First-principles data

underdense amorphous InGaZnO4 of density 5.24 g/cm³, In atom (with a share of the trapped electrons; neighbours O at 2.06, 2.09 and 2.25 Å; nearest metal In at 2.76 Å; 2.13 Å from the defect) at an O vacancy holding one H (charge -1; as H on metal; the missing O was bonded to 2 In and 2 Zn; nearest metals In at 1.5 Å, In at 2.1 Å, Zn at 2.5 Å, Zn at 2.6 Å and Ga at 3.9 Å) | HSE06 ΔSCF on r2SCAN geometries (remark: not checked against measurements; a learned potential made the glass; metals trap two of the electrons, and in HSE06 such forms are almost never as stable as charge +1; without the cell's charged background, about 0.2 eV higher per unit of positive charge) | core-level In 3d binding-energy shift (relative to its element's mean in the defect-free film): 0.27 eV